DFT results

We ran r2SCAN meta-GGA on an O atom (bonded to 2 In and 1 Ga; 2.96 Å from the defect) at an O vacancy (charge 0; the missing O was bonded to 2 Ga and 1 Zn; nearest metals Ga at 1.4 Å, Ga at 1.5 Å, Zn at 2.8 Å, In at 2.9 Å and In at 3.4 Å) in amorphous InGaZnO4 (remark: such values missed their lab check; a learned potential made the glass; includes a lasting rearrangement of the glass) and found that its ¹⁷O quadrupole coupling constant (C_Q) is 5.39 MHz and its electric field gradient asymmetry parameter is 0.37.
We ran LAK on r2SCAN geometries on an O atom (bonded to 1 In and 3 Zn; to 1 In and 4 Zn without the defect; 2.94 Å from the defect) at interstitial H (charge +1; as a hydroxyl; nearest metals Zn at 2.5 Å, In at 2.6 Å, Zn at 2.6 Å, Zn at 2.6 Å and Zn at 2.6 Å) in a-InZnO (In:Zn = 1:3) (remark: such values missed their lab check; a learned potential made the glass) and found that its ¹⁷O quadrupole coupling constant (C_Q) is 3.65 MHz.